First-principles data

## GeO8Si3 (space group P-4, #81), +1.5% biaxial strain in the (001) plane
PET-MAD-S 1.6 (machine-learned potential) results
volume per atom: 15.5 Å^3/atom

## zincblende SiSn
WC results
volume per atom: 26.9 Å^3/atom